DFT results

| formula | method | remark | density [g/cm³] | elastic modulus (E) [GPa] | average coordination number | mean bond length ⟨d⟩ [Å] | ΔE<sub>f</sub> [eV atom⁻¹] |
|---|---|---|---|---|---|---|---|
| a-Ge<sub>11</sub>Ag<sub>6</sub>Te<sub>60</sub>Se<sub>23</sub> | r2SCAN+rVV10 | a learned potential made the glass | 5.592 | 20.7 | 2.67 | 2.703 | 0.0439 |
| amorphous Sb10Te72S18 | r2SCAN+rVV10 | a learned potential made the glass | 5.312 | 19.6 | 2.33 | 2.735 | 0.0585 |